DFT results

We ran HSE06 on a randomly substituted solid solution of Zn0.514Cd0.486Se (F-43m, no. 216) and found that its computed Eg (with SOC) is 1.80 eV and its computed band-gap bowing is 0.39 eV.